First-principles data

Compound, Space group, Case, Theory, Result
orthorhombic LaIrAl, Pnma, "(010) facet, 8.5 Å thick layer", DFT-r2SCAN, mean nearest-neighbour (NN) spacing 2.615 Å; slab thickness between the outermost nuclei 6.979 Å; minimum nearest-neighbour distance 2.534 Å
trigonal Li2NbF6, P-31m, "(11-20) facet, 9.9 Å thick layer", DFT-r2SCAN, mean nearest-neighbour (NN) spacing 1.904 Å; slab thickness between the outermost nuclei 9.143 Å; minimum nearest-neighbour distance 1.697 Å
trigonal Ir2InO6, P-31m, "(11-20) facet, 5.1 Å thick layer", DFT-r2SCAN, mean nearest-neighbour (NN) spacing 1.929 Å; slab thickness between the outermost nuclei 4.552 Å; minimum nearest-neighbour distance 1.850 Å
monoclinic ZrTiMo2C4, C2/m, "(010) facet, 7.7 Å thick layer", DFT-r2SCAN, mean nearest-neighbour (NN) spacing 2.053 Å; slab thickness between the outermost nuclei 6.279 Å; minimum nearest-neighbour distance 1.957 Å
orthorhombic AlGa2N3, Cmc21, "(100) facet, 9.5 Å thick layer", DFT-r2SCAN, mean nearest-neighbour (NN) spacing 1.877 Å; slab thickness between the outermost nuclei 7.824 Å; minimum nearest-neighbour distance 1.838 Å
rhombohedral CoCu6Al, R-3m, "(11-20) facet, 6.0 Å thick layer", DFT-PBEsol, mean nearest-neighbour (NN) spacing 2.432 Å; slab thickness between the outermost nuclei 4.239 Å; minimum nearest-neighbour distance 2.390 Å
Hf5In, P-62m, "(10-10) surface, 18.8 Å film", DFT-r2SCAN, mean nearest-neighbour (NN) spacing 3.056 Å; slab thickness between the outermost nuclei 17.12 Å; minimum nearest-neighbour distance 2.964 Å
RuCo2Ni, P-6m2, "(11-20) surface, 7.7 Å film", DFT-r2SCAN, mean nearest-neighbour (NN) spacing 2.415 Å; slab thickness between the outermost nuclei 6.501 Å; minimum nearest-neighbour distance 2.355 Å
Hf3Ti2S4Se6, Cm, "sheet, 2 layers", r2SCAN+D3(BJ), mean nearest-neighbour (NN) spacing 2.530 Å; geometric thickness (center to center of the outermost atoms) 9.305 Å; mean layer spacing 6.037 Å
NbCu2, I4/mmm, "(100) surface, 4.1 Å film", DFT-r2SCAN, mean nearest-neighbour (NN) spacing 2.480 Å; slab thickness between the outermost nuclei 2.599 Å; minimum nearest-neighbour distance 2.438 Å
Ti2V2Ir, I4/mmm, "(110) surface, 6.4 Å film", DFT-r2SCAN, mean nearest-neighbour (NN) spacing 2.545 Å; slab thickness between the outermost nuclei 4.398 Å; minimum nearest-neighbour distance 2.444 Å
Ba2Cu2HfS5, C2/m, "(010) surface, 3.9 Å film", DFT-r2SCAN, mean nearest-neighbour (NN) spacing 2.406 Å; slab thickness between the outermost nuclei 2.778 Å; minimum nearest-neighbour distance 2.178 Å
orthorhombic Y2PdCuAl4, Amm2, "(010) facet, 4.2 Å thick layer", DFT-r2SCAN, mean nearest-neighbour (NN) spacing 2.644 Å; slab thickness between the outermost nuclei 2.204 Å; minimum nearest-neighbour distance 2.527 Å
SrPdZnSn2, -, "film, in (100) orientation,, film thickness ~9 Å, plane indexed on the ordered lattice, Au replacing the outermost Pd atoms", DFT-PBEsol, mean nearest-neighbour (NN) spacing 2.810 Å; geometric thickness (center to center of the outermost atoms) 7.287 Å; distance from a substituent to the closest unsubstituted atom of the slab 2.703 Å
La2O3-type U2N3, -, "(0001) facet, 17.0 Å thick layer", DFT-PBEsol, mean nearest-neighbour (NN) spacing 2.271 Å; slab thickness between the outermost nuclei 15.36 Å; minimum nearest-neighbour distance 2.213 Å
monoclinic In3BAs2Sb2, Cm, "(010) facet, 8.4 Å thick layer", DFT-r2SCAN, mean nearest-neighbour (NN) spacing 2.395 Å; slab thickness between the outermost nuclei 7.108 Å; minimum nearest-neighbour distance 2.009 Å
arsenopyrite-type RhSb2, -, "(001) facet, 9.0 Å thick layer", DFT-r2SCAN, mean nearest-neighbour (NN) spacing 2.567 Å; slab thickness between the outermost nuclei 7.062 Å; minimum nearest-neighbour distance 2.515 Å
Sr2Zn3O5, -, "film, in (010) orientation,, film thickness ~8 Å, plane indexed on the ordered lattice, Mg replacing the outermost Zn atoms", DFT-PBEsol, mean nearest-neighbour (NN) spacing 2.043 Å; geometric thickness (center to center of the outermost atoms) 6.685 Å; distance from a substituent to the closest unsubstituted atom of the slab 1.979 Å
orthorhombic Pt4Sn, Imma, "(001) facet, 7.3 Å thick layer", DFT-r2SCAN, mean nearest-neighbour (NN) spacing 2.689 Å; slab thickness between the outermost nuclei 5.505 Å; minimum nearest-neighbour distance 2.657 Å
TiPdSi, Pnma, "(010) surface, 3.7 Å film", DFT-r2SCAN, mean nearest-neighbour (NN) spacing 2.480 Å; slab thickness between the outermost nuclei 2.592 Å; minimum nearest-neighbour distance 2.442 Å
orthorhombic AlBP2, Pmn21, "(100) facet, 8.6 Å thick layer", DFT-HSE06, mean nearest-neighbour (NN) spacing 2.041 Å; slab thickness between the outermost nuclei 7.795 Å; minimum nearest-neighbour distance 1.878 Å
CsCuBr3, I4/mmm, "(100) surface, 11.0 Å film", DFT-r2SCAN, mean nearest-neighbour (NN) spacing 2.627 Å; slab thickness between the outermost nuclei 10.67 Å; minimum nearest-neighbour distance 2.302 Å
monoclinic Sr5Ga2, C2/c, "(001) facet, 4.0 Å thick layer", DFT-r2SCAN, mean nearest-neighbour (NN) spacing 3.198 Å; slab thickness between the outermost nuclei 3.712 Å; minimum nearest-neighbour distance 3.160 Å
monoclinic Fe5Ga, C2/m, "(010) facet, 8.0 Å thick layer", DFT-r2SCAN, mean nearest-neighbour (NN) spacing 2.442 Å; slab thickness between the outermost nuclei 6.337 Å; minimum nearest-neighbour distance 2.414 Å
BaAg2Te2, Pnma, "(010) surface, 4.6 Å film", DFT-PBEsol, mean nearest-neighbour (NN) spacing 2.834 Å; slab thickness between the outermost nuclei 3.264 Å; minimum nearest-neighbour distance 2.714 Å
tetragonal Ti5Fe4Ga, P4/mmm, "(101) facet, 11.5 Å thick layer", DFT-r2SCAN, mean nearest-neighbour (NN) spacing 2.475 Å; slab thickness between the outermost nuclei 10.50 Å; minimum nearest-neighbour distance 2.273 Å
WMoSi2C4, P3m1, "(11-20) surface, 6.2 Å film", DFT-r2SCAN, mean nearest-neighbour (NN) spacing 1.873 Å; slab thickness between the outermost nuclei 5.119 Å; minimum nearest-neighbour distance 1.764 Å
Ag2InSe2S, Cc, "(010) surface, 18.7 Å film", DFT-r2SCAN, mean nearest-neighbour (NN) spacing 2.503 Å; slab thickness between the outermost nuclei 17.46 Å; minimum nearest-neighbour distance 2.425 Å
cubic WAu, Pm-3m, "(110) facet, 9.0 Å thick layer", DFT-r2SCAN, mean nearest-neighbour (NN) spacing 2.735 Å; slab thickness between the outermost nuclei 7.670 Å; minimum nearest-neighbour distance 2.717 Å
orthorhombic TiSnS4, Imma, "(110) facet, 10.0 Å thick layer", DFT-r2SCAN, mean nearest-neighbour (NN) spacing 2.383 Å; slab thickness between the outermost nuclei 8.360 Å; minimum nearest-neighbour distance 2.288 Å
PtPd6Au2, C2/m, "(100) surface, 4.2 Å film", DFT-r2SCAN, mean nearest-neighbour (NN) spacing 2.698 Å; slab thickness between the outermost nuclei 2.828 Å; minimum nearest-neighbour distance 2.604 Å
tetragonal CrGeO4, I41md, "(110) facet, 8.8 Å thick layer", DFT-r2SCAN, mean nearest-neighbour (NN) spacing 1.826 Å; slab thickness between the outermost nuclei 8.502 Å; minimum nearest-neighbour distance 1.747 Å